Calculated properties

Calculations on ordered Ga2SiTe0.5Se0.5 (I-4, #82) with AM05 (remark: doubtful: it includes the strain energy of another functional's geometry) yield an energy of mixing from Ga2SiTe and Ga2SiSe in the I-42d structure of 8.398 meV/atom.